At the one-shot HSE06 on r²SCAN+rVV10 orbitals and geometries level, an unsupported (-111) nanosheet comprising 6 cationic layers of m-HfO2 (P21/c) (with 2 H2O taken up on each face, doped with 2 Al for Hf and 1 O vacancy per 44 Å² cell, dopants in the outermost cation layer) (remark: the same calculation in r2SCAN+rVV10 missed its lab check; includes a lasting rearrangement of the host) shows a segregation energy relative to the film center (negative = favorable) of -1.091 eV per Al.